TaW3 (110) surface (space group Fm-3m), 6.7 Å film by LDA → mean NN distance 2.682 Å, slab thickness between the outermost nuclei 4.504 Å, shortest interatomic distance d_min 2.663 Å
PdTa2S4Se2, selenium-site arsenic (10-fold site) in a sheet, 16.7% As by PBE → DOS within ~0.4 eV of EF 0.262 states/eV per atom
Hf2Zr2CN3 (space group P-6m2), neutral antisite nitrogen on the carbon sublattice, 32-atom cell by PBEsol → average outward relaxation of the first-neighbor shell around the defect 0.007 Å, largest displacement magnitude among host-lattice atoms 0.042 Å
ZrTiCS (11-20) surface (space group R3m), 5.0 Å film by PBE → electron work function 3.61 eV
ZrMoS4 (space group P-6m2), neutral S-on-Mo antisite, 24-atom cell by optB88-vdW (remark: doubtful: the average over energy may be far from the value at the Fermi level itself, and can even change the other way) → DOS within ~0.4 eV of EF 0.360 states/eV per atom
CdSiCl6 (space group R3), sheet, 2 layers by rev-vdW-DF2 (remark: doubtful) → E_vac − E_CBM 4.07 eV
ordered Hf0.5Ti0.5Si, (100) film, about 7 Å thick (on the ordered crystal's own axes), with W for the outermost Ti by PBEsol → electron work function 4.18 eV
PbZnS2 (010) surface (space group Cm), 3.8 Å film by PBEsol (remark: doubtful: the cells may differ in a second way, such as a distortion that only some of them made, so their differences needn't come from the stated change) → computed direct gap Eg,dir 2.525 eV
Hf4Al2CN (space group P-3m1), neutral vacant hafnium site (next to 3 N), 32-atom cell by PBEsol → DOS within ~0.4 eV of EF 0.350 states/eV per atom
BaTaS3 (space group P6_3/mmc), tantalum-site niobium, 16.7% Nb by r2SCAN → unit-cell edge length a 6.922 Å, unit-cell parameter c 5.702 Å, average distance from the dopant site to its 6 nearest neighbors 2.501 Å, ΔV/V (per-atom volumes) 0.018 %
B2 ruthenium monoaluminide (space group Pm-3m), neutral hydrogen at an interstitial site, 32-atom cell, Ru-rich by PBEsol → formation energy E_f 0.20 eV
Ni2GeSi (space group P21), (001) surface, 13.8 Å film by PBE → electron work function 4.50 eV